First-principles data

reaction CCHCHCHC* → CHCHCHC* + C* on Ni/Si-terminated NiSi(010) (axes b < a < c) by harmonic transition-state theory on rev-vdW-DF2 (remark: this method missed its lab check on barriers; the surface itself rearranges) → log10 of the forward rate constant in s⁻¹ (200 °C) -2.7, log10 of the forward rate constant in s⁻¹ (300 °C) 0.1, log10 of the forward rate constant in s⁻¹ (400 °C) 2.1, log10 of the backward rate constant in s⁻¹ (300 °C, per site at unit coverages) -2.6
clean Pt(111) surface, one impact of a neutral 6.8 eV Xe atom, incidence angle 45° from the surface normal, impact parameters 0.94 and 1.90 Å to two top-layer Pt atoms, slab at 0 K, at peak force on the projectile by r2SCAN+rVV10 on r2SCAN geometries (remark: not checked against measurements; one trajectory, not a mean) → potential energy (relative to the slab at rest and the projectile far away) 1.39 eV
capacitor at V = 0 (film: wurtzite ZnO (0001), both electrodes: RuO2 (101) with O termination), 8 cation planes thick, rutile RuO2 strained to fit the film, abrupt single-domain model by PBEsol on r2SCAN+rVV10 geometries (remark: not checked against measurements; carriers spilled into the film in r2SCAN+rVV10, so barriers and fields reflect a pinned band edge, not the interface) → out-of-plane electric field in the film (negative if it opposes the polarization) -5.9 MV/cm
isolated neutral Na–Ru atom pair, lowest-energy state found, separate α and β spatial orbitals by scalar-relativistic r2SCAN → net number of unpaired spins (1.3 Å apart) 1, net number of unpaired spins (1.4 Å apart) 1, net number of unpaired spins (1.5 Å apart) 1, net number of unpaired spins (1.8 Å apart) 3, net number of unpaired spins (2 Å apart) 3, net number of unpaired spins (2.2 Å apart) 3